DFT results

| Compound | Space group | System | Functional | Remark | Result |
|---|---|---|---|---|---|
| orthorhombic Pca2_1 Hf$_{0.5}$Zr$_{0.5}$O$_2$ doped with Ge on 3.12% of the cation sites, with uncompensated vacancies on 3.12% of the O sites | - | mechanically free, single SQS configuration Zr$_{16}$Hf$_{15}$GeO$_{62}$, uniform polarization flip, spacer layers turn polar and polar layers turn into spacers | DFT (r2SCAN) | not checked against measurements | total energy change on polarization reversal with the dopant configuration frozen -0.6 meV per formula unit; spontaneous polarization P$_s$ (half the switched charge along c) 47.7 μC/cm² |
| Sr:Hf$_{0.5}$Zr$_{0.5}$O$_2$ in the antipolar Pbca phase, 9.38 cation% Sr, with compensating V_O on 4.69% of O sites | - | zero stress, one Zr$_{15}$Hf$_{14}$Sr$_3$O$_{61}$ special quasirandom structure (SQS) | r2SCAN+rVV10 | not checked against measurements | relative energy (polar Pca2_1 phase = 0) -29.4 meV per formula unit |
| single Y atom on freestanding 1H-TaS$_2$ monolayer with one S vacancy in the top S layer | - | - | r2SCAN+rVV10 on rev-vdW-DF2 geometries | not checked against measurements; noisy, as this method makes the sheet falsely magnetic | E$_b$(top→bottom) through the sheet, referenced to the landing site 3.41 eV; through-sheet diffusion barrier from below, starting at the landing site 3.40 eV |
| homogeneous gas-phase silylation step SnCl$_4$ + SiH$_4$ → Sn(SiH$_3$)Cl$_3$ + HCl | - | - | ωB97M-V//ωB97X-D3(BJ) | not checked against measurements | enthalpy change from reactants to products at 298 K 32.5 kJ/mol; molar Gibbs energy change on reaction at 100 °C and a pressure of 1 bar 25.1 kJ/mol; molar Gibbs energy change on reaction at 200 °C and a pressure of 1 bar 23.5 kJ/mol; molar Gibbs energy change on reaction at 300 °C and a pressure of 1 bar 21.8 kJ/mol; molar Gibbs energy change on reaction at 400 °C and a pressure of 1 bar 20.1 kJ/mol |
| amorphous InZnO_x (In/Zn = 5/1) | - | O atom (bonded to 3 In; 3.01 Å from the defect) at an O vacancy holding one H (charge -1; as H on metal; the missing O was bonded to 3 In; nearest metals In at 1.9 Å, In at 2.0 Å, In at 2.4 Å, In at 2.7 Å and Zn at 4.0 Å) | LAK on r2SCAN geometries | such values missed their lab check; a learned potential made the glass; the structure isn't a minimum in HSE06; it may ionize in a larger cell; metals trap two of the electrons, and in HSE06 such forms are almost never as stable as charge +1 | ¹⁷O quadrupolar coupling constant C_Q 3.86 MHz |
| gas-phase reaction Te(OiPr)2 + H2O → Te(OH)(OiPr) + iPrOH | - | - | r2SCAN-D4//PBE0-D3(BJ) | not checked against measurements; the barrier from the reactants' complex may be much higher | enthalpy of activation at 298 K (one step, relative to separated reactants) 43.7 kJ/mol |
| cubic TiN | Fm-3m | stretched along [111] with all other stress components relaxed to a constant 2 GPa hydrostatic tension, stress and strain in excess of their hydrostatic values | DFT (r2SCAN) | past the first instability in r2SCAN | minimum Ti–N distance at maximum stress among atoms that are neighbors in the unstrained crystal 2.41 Å; maximum Ti–N bond length at peak stress (bonds as defined in the unstrained crystal) 2.41 Å |
| capture of a free electron by vapor-phase GaF(OH)$_2$ with dissociation to GaF(OH)⁻ + OH | - | - | PBE0-D3(BJ)//ωB97X-D3(BJ) | not checked against measurements | thermochemical threshold E$_{th}$(0 K) 1.74 eV |
| cubic W | Im-3m | vacancy-mediated Ti diffusion, substitutional on the W site, paired with V_W | DFT (r2SCAN) | - | QTAIM charge of Ti in the ground-state configuration 1.28 e; m_Ti, lowest-energy state 0.0 μ_B; relaxation volume in the lowest-energy state -5.3 Å3; nearest titanium-tungsten separation in the lowest-energy state 2.75 Å |
| isolated system of one neutral aluminum atom and one neutral xenon atom | - | lowest potential curve found, separated-atom asymptote set to zero | scalar-relativistic MP2 | not checked against measurements | interaction energy at a separation of 3.25 Å 0.034 eV; interaction energy at a separation of 3.5 Å -0.020 eV |
| a-InGaZnO (In:Ga:Zn = 4:2:3) | - | O atom (bonded to 4 In; 4.00 Å from the defect) at an O vacancy holding two H (charge +2; as one H on metal and a hydroxyl; the missing O was bonded to 3 In and 1 Zn; nearest metals In at 2.0 Å, Zn at 2.1 Å, In at 2.3 Å, In at 2.7 Å and Ga at 3.1 Å) | HSE06 on r2SCAN geometries | such values missed their lab check; a learned potential made the glass | ¹⁷O quadrupolar coupling constant C_Q -3.63 MHz |
| orthorhombic IrSi | Pnma | freestanding 0.55 nm (100) film, 6-atomic-layer slab, both surfaces Si-terminated, unrelaxed spacing of 1.00 Å to the subsurface Ir layer, T = 300 K, transport along [010] | DFT (r2SCAN) | not checked against measurements | Sharvin conductance per unit width 3.50 G₀/nm; ballistic conductance normalised to cross-sectional area 0.488 ×10¹⁵ S/m²; ballistic conductance per area normalized to the bulk value 0.717; conductivity normalised by its bulk value at the same constant τ 0.425 |
| amorphous SiO2 with 4.1 OH per nm² | - | (cyclopentadienyl)tris(dimethylamido)hafnium adsorbed on a full inhibitor layer of bis(dimethylamino)dimethylsilane (bound by SiMe2(NMe2)2 + H* → SiC4H12N* + C2H7N; 2.1 per nm²), 1.45 nm² cell, gas at 10 Pa | transition-state theory on optB88-vdW//r2SCAN+rVV10 | not checked against measurements; one patch of a glass that a learned potential made; the slab has a lower form; with estimated vibrations | log10(equilibrium coverage) of the molecularly adsorbed species at 250 °C, as a fraction of sites and with reactions neglected -5.3 |
| [NiCl$_2$(H$_2$O)$_4$]+ in water | - | oct., spin mult. 2 | B3LYP-D4/C-PCM with no outer waters | spin-contaminated | O–H bond length for the most positively charged H 0.972 Å; zero-point energy correction 265.2 kJ/mol; coordination number of nickel 6 |
| electron-attachment-induced fragmentation of vapor-phase SOBr$_2$ into SBr$_2$⁻ and neutral O | - | - | CCSD(T)//ωB97X-D3(BJ) | not checked against measurements | thermochemical threshold E$_{th}$(0 K) 1.95 eV |
| free-standing HfO$_2$ slab (parent phase: polar orthorhombic Pca21, orientation: (101), cation layers: 8) | - | polar axis: c, surface substitution: O by NH, 3 per face, cell area: 36 Å² | one-shot HSE06 on r2SCAN+rVV10 orbitals and geometries | not checked against measurements; includes the effect of the field from its faces' net charge; it may have no barrier to the lower form; only metastable | surface excess energy per unit area, averaged over the top and bottom surfaces and referenced to the crystal and free NH$_3$ and H$_2$O at 0 K 3.020 J m-2; formation energy relative to bulk monoclinic P21/c and gas-phase NH$_3$ and H$_2$O at 0 K 929.5 meV per cation; reaction energy relative to the bare film per O replaced by NH, with NH$_3$ consumed and H$_2$O released (negative if favorable) 0.825 eV |
| amorphous InGaZnO$_4$ quenched at 270 K/ps | - | hydroxyl's O at interstitial H (charge -1; with two electrons trapped on metals) | HSE06 ΔSCF on r2SCAN geometries | a learned potential made the glass; without the cell's charged background, about 0.2 eV higher per unit of positive charge; some sites may ionize in a larger cell; some sites aren't minima in HSE06; most sites include a lasting rearrangement of the glass; most sites are probably less stable than at charge +1 | O 1s XPS binding energy shift from the oxygen average of the defect-free film, mean of the 3 sites coordinated to 1 In and 1 Ga 1.70 eV; site-averaged O 1s CLS in 1 In + 1 Ga + 1 Zn coordination (4 sites, site BE minus mean O BE in the defect-free film) 1.55 eV; O 1s XPS binding energy shift from the oxygen average of the defect-free film, mean of the 4 sites coordinated to 1 In and 2 Zn 1.13 eV |
| zinc-blende SiC | - | B$_{\mathrm{Si}}$-B$_{\mathrm{Si}}$ associate, global-minimum configuration found for each charge state | hybrid DFT (HSE06) | the pair may not be bound; a charge isn't stable at this strain; not checked against measurements | defect level (-1/-2) above E$_v$ with -2% biaxial strain in the (001) plane, in the energetically preferred orientation 1.070 eV |
| bare Pt(111) surface | - | tetrakis(dimethylamido)hafnium adsorbed on a full inhibitor layer of acetylacetone (enol) (bound by Hacac → C5H7O2* + ½ H2; 2.4 per nm²), less one molecule per cell,, 1.67 nm² supercell | rev-vdW-DF2//r2SCAN+rVV10 | not checked against measurements | molecular adsorption energy, E(surface + molecule) − E(surface) − E(molecule) -1.04 eV |
| aqueous conversion of [In(C3H3O4)(H2O)5]²⁺ (octahedral, singlet, ligand bound by 1 carboxyl O, protonated at carboxyl O) to [In(C3H3O4)(H2O)4]²⁺ (octahedral, singlet, ligand bound by 2 carboxyl O, protonated at carboxyl O) | - | balanced by liquid water; ligand, in any protonation state: malonate | LC-ωPBE-D3(BJ)/SMD//B3LYP-D4 with no outer waters | not checked against measurements | standard ΔG at 25 °C 6.8 kJ/mol |
| loss of one O atom from adsorbed MoO$_2$Cl$_2$ to the Mo(110) surface, leaving MoOCl$_2$* and O*, at a chlorine precoverage of 8.0 atoms per nm² | - | surface cell area 1.12 nm² | harmonic transition-state theory on r2SCAN+rVV10//rev-vdW-DF2 | the same calculation in rev-vdW-DF2 missed its lab check on clean surfaces' barriers; the saddle has no imaginary mode on a rigid slab; the layer rearranges into a higher form than its reference, and a lower one may exist; may be too fast, as any rise to the separated fragments isn't counted | log₁₀ of the reaction probability per gas-surface collision at 300 °C, without blocking by the layer 0.0 |
| the aqueous cleavage of the Si-N bond of Si(OH)2-NH in the ring Si(OH)2NH(SiH2NH) (a cluster model of silicon nitride) by H3PO4 | - | 3 further explicit waters, etchant at 1 mol/L, associative path | B3LYP-D4/C-PCM | this method missed its lab check; rough, as its top isn't a saddle; ωB97M-V's Si-N barriers are far below those from measured etch rates | free energy difference at 25 °C between the two points that fix the ωB97M-V barrier (upper minus lower) -2.0 kJ/mol |
| a-InGaZnO (In:Ga:Zn = 1:3:2) | - | Zn atom (bonded to 4 O; 3.43 Å from the defect) at interstitial H (charge -1; as H on metal; nearest metals Zn at 1.8 Å, In at 1.8 Å, Ga at 2.6 Å, Zn at 2.9 Å and Zn at 3.0 Å) | LAK on r2SCAN geometries | such values missed their lab check; a learned potential made the glass; usually not the lowest form at this charge | ⁶⁷Zn NQCC (C_Q) 26.2 MHz |
| H-covered Ge(110) | - | reaction SiH2Cl2(g) + H* → SiH2Cl* + HCl(g) (exchange with a surface group; the two bonds swap partners) at a surface Ge atom, 1.36 nm² cell | transition-state theory on HSE06-D3(BJ)//r2SCAN+rVV10 | not checked against measurements | base-10 logarithm of the per-site rate (s⁻¹, per free site) of barrier crossing from the gas at 1 Torr and 300 °C -13.5; base-10 logarithm of the per-site rate (s⁻¹, per free site) of barrier crossing from the gas at 1 Torr and 400 °C -11.2; base-10 logarithm of the per-site rate (s⁻¹, per free site) of barrier crossing from the gas at 1 Torr and 500 °C -9.4; log10 of the rate constant in s⁻¹ from the adsorbed state at 300 °C -5.7; log10 of the rate constant in s⁻¹ from the adsorbed state at 400 °C -3.0; log10 of the rate constant in s⁻¹ from the adsorbed state at 500 °C -1.0 |